Compound  Space group  System  measured  Functional  Remark  Magnetic moment [Bohr magnetons per atom]
KRhF6  R-3, #148  under 5 GPa  -  HSE06  -  0.25
BaRuPb2O6  R-3, #148  in the unit cell of CaRuPb2O6  -  AM05+SOC  -  0.10
Mn4Pt3Ni  P4/mmm, #123  -  -  HSE06  -  2.37
Zr3NiIn2  P-3m1, #164  -  -  PBEsol  -  0.03
Ti4MoCu3  P4/mmm, #123  -  -  PBEsol+SOC  -  0.21
Ag2MnPbS4  I-42m, #121  -  -  r2SCAN  -  0.38
SrMoF6  P312, #149  biaxially strained by +0.8% in the (11-20) plane  -  HSE06  -  0.25
Sr2Fe2OS2H2  I4/mmm  -  -  r2SCAN  -  0.89
RhPdAg4  Pmmm  -  -  BLYP  -  0.09
TmBi2O4Br  P4/mmm, #123  biaxially strained by -1.5% in the (001) plane  -  PBEsol  -  0.25
La2TiTe  R-3m, #166  in the unit cell of La2IrTe  -  PBEsol  -  0.49
HfRuCoSi  F-43m  -  -  PBEsol+SOC  -  0.24
Pr2AlNiO6  R-3, #148  -  -  HSE06  -  0.50
Ba3CaFeRuO9  P3m1, #156  -  -  HSE06  -  0.40
FeNi3  I4/mmm, #139  in the unit cell of FePd3  unstrained Fe0.25Ni0.75 (Pm-3m): saturation moment per atom = 1.22 μB (single crystal, 300 K, atomically ordered, volume magnetization)  OFR2  -  1.30
Mn2GeSe4  I-42m, #121  -  -  PBEsol  -  0.00
Ba2SrRuSe6  R-3, #148  -  -  AM05  -  0.21
Au2MnGeS4  I-4  -  -  HSE06  -  0.00
Mn3Sn  Pm-3m, #221  -  -  LDA  not the ground state  2.32
GdFClI  R3m, #160  -  -  rVV10  -  1.75
vanadium digermanide (VGe2)  P6222, #180  in the unit cell of TiGe2  -  r2SCAN  doubtful  0.26
MgZrFe4  F-43m, #216  -  -  LDA  -  0.81
Ti3Pt2Au  P4/mmm, #123  in the unit cell of Sc3Pt2Au  -  WC  -  0.31
Sc2TiAl  Fm-3m, #225  -  -  PBEsol+SOC  -  0.68
NaCoF6  R-3, #148  in the unit cell of NaIrF6  -  HSE06  -  0.25
MgTiNi2  Fm-3m, #225  in the unit cell of MgZrNi2  -  r2SCAN  -  0.00
Mn2OsC6As6  P-31m  -  -  PBEsol  -  0.66
HgRhF6  R-3, #148  -  -  N12  -  0.12
MnSeF  P3m1  +0.75% shear strain between [11-20] and [1-100]  -  rVV10  -  1.33
NiO  R-3m  -3% uniaxial strain along [1-100], other dimensions held  -  HSE06  -  0.00
In2MnZnF6  Fm-3m, #225  -  -  r2SCAN+rVV10  -  0.50
MnPd2Pb  Fm-3m, #225  in the unit cell of MnPd2Sn  -  optPBE-vdW  -  1.05